Calculated properties

Compound; System; Method; Remark; Result
fcc Cu Σ7 (321)[-111] symmetrical tilt boundary containing Al; one solute per 0.96 nm² of boundary area; RPBE; only its sign in r2SCAN was checked against measurements; Rice-Wang change in the work of separation per solute atom (negative if embrittling) (solute at its most stable site on either fracture surface) 0.08 eV
bare W(110); "reaction Hf(NMe2)4 → C8H23HfN4* + H* (by C-H scission; Hf(NMe2)4 = tetrakis(dimethylamido)hafnium) at a full inhibitor layer of butanethiol (bound by BuSH → C4H9* + S* + ½ H2; 2.7 per nm²), 1.48 nm² cell, gas at 10 Pa"; transition-state theory on optB88-vdW//r2SCAN+rVV10; "not checked against measurements; with estimated vibrations"; "Arrhenius activation energy of the reaction from the adsorbed state (250 °C) 0.43 eV; log10 of the rate constant of the reaction from the adsorbed state in s⁻¹ (250 °C) 4.3; log10 of the reverse rate constant in s⁻¹ (250 °C) 9.4; log10 of the reaction probability per collision (250 °C) -5.3"
pair of neutral O and Rb atoms in vacuum; most stable electronic state found; scalar-relativistic r2SCAN; -; "highest occupied orbital energy (0.15 Å apart) -4.44 eV; highest occupied orbital energy (0.2 Å apart) -4.43 eV; highest occupied orbital energy (0.25 Å apart) -3.96 eV; highest occupied orbital energy (0.3 Å apart) -4.01 eV; highest occupied orbital energy (0.35 Å apart) -4.26 eV; highest occupied orbital energy (0.4 Å apart) -4.51 eV"
the gas-phase reaction SeCl(NHMe) → SeCl + NHMe; -; CCSD(T)//PBE0-D3(BJ); not checked against measurements; bond dissociation enthalpy at 298 K 246.1 kJ/mol